DFT results

Task: estimate the DFT (r2SCAN) result for WRu4 (I4/m).
Answer: density of states within about 0.2 eV of the Fermi level 0.969 states/eV per atom

Task: estimate the PET-OMAD-S (machine-learned potential) result for a two-dimensional crystal of InGa$_{2}$TeSe$_{2}$ (+1% uniaxial strain in its plane, at right angles to a shortest lattice vector).
Answer: energy relative to the unstrained cell 0.557 meV/atom and uniaxial stress, positive in tension 0.525 N/m

Task: estimate the DFT-PBEsol result for Fe$_{3}$CuPtNi$_{7}$ (Pmmm).
Answer: lowest optical phonon at the zone centre (negative if imaginary) 89.47 cm⁻¹

Q: What does hybrid DFT (HSE06) give for Co$_{3}$PtGe$_{4}$ (C2/m)?
A: The volume is 13.7 Å³/atom.